Calculations on the dissociation step H2(a) → 2 H(a) over Mo(110) with an adlayer of 1.8 CH2CHCH2 per nm² (cell cross-section 1.12 nm^2) with RPBE//rev-vdW-DF2 (remark: not checked against measurements) yield a reaction energy E_rxn, non-interacting separate adsorbates of -1.09 eV.
Calculations on the reaction RuO4 → RuO3* + O* at a full inhibitor layer of butanal (bound by butanal → C4H7O* + ½ H2; 3.8 per nm²), less one molecule per cell, on clean Ru(0001) (simulation cell cross-section 1.57 nm²) with optB88-vdW//r²SCAN+rVV10 (remark: not checked against measurements; the inhibitors move aside, over an unknown barrier) yield a ΔE, separated reactants → adsorbed products of -4.00 eV.
With optB88-vdW//rev-vdW-DF2, we obtain for the reaction BHF* → BF* + H* on Ir(111) (remark: not checked against measurements) a reaction energy E_rxn, non-interacting separate adsorbates of -1.29 eV.
Calculations on the reaction cyclo[C(CH2CH3)(SiCl)CHCHCHCH]* → cyclo[C(CH2CH3)(Si)CHCHCHCH]* + Cl* on Ni/Si-terminated NiSi(010) (axes b < a < c) with rev-vdW-DF2 (remark: not checked against measurements) yield a reaction energy E_rxn, non-interacting separate adsorbates of -0.03 eV.
Calculations on the reaction Mo((CH3)3CN)* → Mo(CH3C(CH2)(CH3)N)* + H* on Si-terminated tetragonal MoSi2(112) with rev-vdW-DF2 (remark: this method puts whole depositions too far uphill) yield a reaction energy E_rxn, non-interacting separate adsorbates of -0.11 eV.
Calculations on the reaction O-H* + O-HfCl3* → (O)2HfCl2* + HCl (later ligand exchange; following O-H* + HfCl4 → O-HfCl3* + HCl; the grafted Hf is bonded to two O and one OH of the surface) on monoclinic HfO2(-111) with hydroxyl coverages of 2.3 OH/nm² (terminal) and 2.3 OH/nm² (bridging) (periodic surface cell, 1.31 nm²) with ωB97M-V//r²SCAN+rVV10 (remark: not checked against measurements) yield a reaction energy including product desorption of 2.19 eV, a reaction energy ΔE before by-product desorption, products adsorbed of 1.62 eV and a desorption energy of the volatile product of 0.57 eV.
Calculations on the reaction TiCl4* + SiH3* → TiCl3* + SiH3Cl* on Si-terminated C54-TiSi2(111) with rev-vdW-DF2 (remark: this method puts whole depositions too far uphill; a pose with a barely broken bond is lower) yield a reaction energy E_rxn, non-interacting separate adsorbates of 0.31 eV.
Calculations on MoO(NH)Cl3* decomposition to MoONCl3* + H* over Mo/N-terminated β-Mo2N(001) with optB88-vdW//rev-vdW-DF2 (remark: this method puts whole depositions too far uphill) yield a reaction energy E_rxn, non-interacting separate adsorbates of 0.64 eV.
With r²SCAN+rVV10, we obtain for the reaction MoCl5 → MoCl4* + Cl* at a full inhibitor layer of CF3COOH (bound by CF3COOH → C2OF3* + O* + ½ H2; 3.4 per nm²), less one molecule per cell, on clean W(110) (simulation cell cross-section 1.48 nm²) (remark: not checked against measurements) a ΔE, separated reactants → adsorbed products of -3.19 eV.
With r²SCAN+rVV10//rev-vdW-DF2, we obtain for CHCHO* + O* -> CHCO* + OH* on Rh (211) (remark: not checked against measurements; the slab's lower magnetic state isn't used) a reaction energy E_rxn, non-interacting separate adsorbates of -0.96 eV.
With rev-vdW-DF2, we obtain for W(CO)* → W* + CO* on Si-terminated WSi2(112) in its tetragonal structure (remark: this method puts whole depositions too far uphill) a reaction energy E_rxn, non-interacting separate adsorbates of 1.33 eV.
With rev-vdW-DF2, we obtain for decomposition of adsorbed CHNH2 to adsorbed NH2 and adsorbed CH on Al/Co-terminated CoAl(110) (remark: not checked against measurements) a reaction energy E_rxn, non-interacting separate adsorbates of -0.62 eV.
Calculations on SiHCl3* → SiCl3* + H* on the Si-terminated Mo3Si(110) surface with rev-vdW-DF2 (remark: not checked against measurements) yield a reaction energy E_rxn, non-interacting separate adsorbates of -0.91 eV.
Calculations on the etch step (*Si)2SiF2 + H(g) → (*Si)SiHF2 + *Si• (H• breaking the Si-Si back bond; once the site has reacted with 1 F2) on Si(100)-(2×1) passivated with one F per dimer atom (two per dimer) (1.18 nm^2 surface supercell) with HSE06-D3(BJ)//r²SCAN+rVV10 with a CCSD(T) cluster correction (remark: not checked against measurements) yield a ΔE_rxn (separated reactants → product) of -1.24 eV.
With ωB97M-V//r²SCAN+rVV10, we obtain for the reaction [C2H2N3]* + HfCp(NMe2)3 → NMe2* + [C2H2N3]Hf(C5H5)(NMe2)2 (HfCp(NMe2)3 = (cyclopentadienyl)tris(dimethylamido)hafnium) at a full inhibitor layer of 1,2,4-triazole (bound by triazole + OH* → C2H2N3* + H2O; 3.4 per nm²), less one molecule per cell, on amorphous SiO2 with 4.1 OH per nm² (1.45 nm² cell) (remark: not checked against measurements; one patch of a glass that a learned potential made; the slab has a lower form) a ΔE, separated reactants → separated products of -0.74 eV.
Calculations on the reaction Sc(CH3CH(CH2)CH3)Cp2* → Sc(CH3C(CH2)CH3)Cp2* + H* on Al/Sc-terminated Al3Sc(111) with r²SCAN+rVV10//rev-vdW-DF2 (remark: this method puts whole depositions too far uphill; a pose with a barely broken bond is lower) yield a reaction energy E_rxn, non-interacting separate adsorbates of 0.14 eV.
With r²SCAN+rVV10//rev-vdW-DF2, we obtain for CH3NC(CH3)NC* → CH3CNCH3* + CN* on Cu(111) (remark: not checked against measurements) a reaction energy E_rxn, non-interacting separate adsorbates of 0.16 eV.
Calculations on the reaction Co(PF3)2* → Co(PF3)* + PF3* on Si-terminated CoSi2(111) with rev-vdW-DF2 (remark: this method puts whole depositions too far uphill) yield a reaction energy E_rxn, non-interacting separate adsorbates of -0.72 eV.
With RPBE//rev-vdW-DF2, we obtain for the reaction Nb(CH3NCH2)* → Nb* + CH3NCH2* on Si-terminated NbSi2(10-12) (remark: this method puts whole depositions too far uphill; the surface itself rearranges) a reaction energy E_rxn, non-interacting separate adsorbates of 0.66 eV.
With RPBE//rev-vdW-DF2, we obtain for the dissociation of SiClN(C(CH3)(NCH3))(CH3)* into SiN(C(CH3)(NCH3))(CH3)* and Cl* on Co/Si-terminated CoSi(100) (remark: not checked against measurements) a reaction energy E_rxn, non-interacting separate adsorbates of 0.35 eV.
Calculations on the reaction Si2H6* + I* → SiH3SiH2* + HI* on Si-terminated TaSi2(10-12) precovered with 6.5 I per nm² (cell cross-section 1.53 nm^2) with optB88-vdW//rev-vdW-DF2 (remark: not checked against measurements; the surface itself rearranges; an adsorbed state may be short-lived; the search may have missed a lower arrangement of the layer) yield a reaction energy E_rxn, non-interacting separate adsorbates of 0.86 eV.
With RPBE//r²SCAN+rVV10, we obtain for the reaction Cl* + H* → HCl(g) (recombinative desorption) at an adatom and the nearest rest atom (Ge-Cl and Ge-H) on otherwise clean 2×2 adatom reconstruction of Ge(111) (periodic surface cell, 1.66 nm²) (remark: not checked against measurements) a reaction energy including product desorption of 0.98 eV, a reaction energy ΔE before by-product desorption, products adsorbed of 0.94 eV and a desorption energy of the volatile product of 0.04 eV.
Calculations on the ligand transfer F* + SiHCl(CH3)2 → Cl* + SiHF(CH3)2, which hands Cl to a top Ga atom (originally bonded to 3 F and 2 O) on surface-fluorinated β-Ga2O3(010), 11.6 F nm⁻² (1.37 nm^2 surface supercell) with RPBE//r²SCAN+rVV10 (remark: not checked against measurements; the ligand ends on another atom; the surface is metastable, as it has a lower form) yield an E_rxn, isolated reactants to isolated products of -0.54 eV.
Calculations on the reaction Si-O + HF → Si-F + H-O of one molecule with one Si-O bond in low-k organosilicate glass (SiCOH) with a 2:3 CH3:Si ratio (Si27C18O45H54 supercell) (at one Si–O–Si linkage of 127°, 1.64 Å breaking bond selected for a low-energy saddle point, target Si bonded to 3 O and 1 C, leaving O to 2 Si) with rev-vdW-DF2 on r²SCAN+rVV10 geometries (remark: the same calculation in r2SCAN+rVV10 missed its lab check on reaction energies; the glass is a bond-switching model) yield an energy of reaction from the separated gas molecule and glass, negative when energetically favored of -0.53 eV.
With rev-vdW-DF2 on r²SCAN+rVV10 geometries, we obtain for the reaction Si-C + H2 → Si-H + H-C of one molecule with one Si-C bond in hydrogenated amorphous silicon carbide (SiC:H) with 42% H (modelled as Si40C44H60) (lowest found in a search over such bonds) (remark: the same calculation in r2SCAN+rVV10 missed its lab check on reaction energies; the glass is a bond-switching model) an energy of reaction from the separated gas molecule and glass, negative when energetically favored of -0.65 eV.
Calculations on the reaction P-O + HF → P-F + H-O of one molecule with one P-O bond in borophosphosilicate glass with three B and two P to 14 Si (modelled as Si28B6P4O75) (at one 1.56 Å bond picked for a low transition state, with the attacked P bonded to 4 O, and the leaving O to 1 P and 1 Si at an angle of 147° to the bond) with r²SCAN+rVV10 (remark: this method missed its lab check on reaction energies; the glass is a bond-switching model) yield an energy of reaction from the separated gas molecule and glass, negative when energetically favored of -0.55 eV.
Calculations on the reaction O-H* + SiH4 → O-SiH3* + H2 on amorphous Si2N2O with 1.7 NH2, 3.4 OH and 3.4 NH per nm² (1.18 nm² cell) with optB88-vdW//r²SCAN+rVV10 (remark: not checked against measurements; its edge-sharing tetrahedra may be unusually reactive; one patch of a glass that a learned potential made; the slab has a lower form) yield a ΔE, separated reactants → separated products of -1.07 eV.
Calculations on the reaction O-H* + O-SiH2(NEt2)* → (O)2SiH2* + HNEt2 (later ligand exchange; following O-H* + SiH2(NEt2)2 → O-SiH2(NEt2)* + HNEt2; the grafted Si is bonded to one O of the surface) on amorphous InGaZnO4 with a surface OH concentration of 6.9 per nm² (periodic surface cell, 1.16 nm²) with r²SCAN+rVV10 (remark: not checked against measurements; one patch of a glass that a learned potential made) yield an overall reaction energy to separated products, best site found of 0.17 eV.
Calculations on the reaction Ti(CH3CH(CH3)O)2N* → Ti(CH3CH(CH3)O)2* + N* on N/Ti-terminated TiN(100) with optB88-vdW//rev-vdW-DF2 (remark: this method puts whole depositions too far uphill) yield a reaction energy E_rxn, non-interacting separate adsorbates of 2.61 eV.